DFT-HSE06 gives NaLiSe [No. 216] a theoretical band gap of 3.5 eV.
HISS gives HfNi4Al3 [No. 123] a theoretical band gap of 0.0 eV.
DFT-HSE06 predicts that ordered In0.5Al0.25Ga0.25As0.5Sb0.5 [No. 6] has a theoretical band gap of 0.6 eV.
DFT-HSE06 gives InScZnO4 [No. 160] a theoretical band gap of 3.4 eV.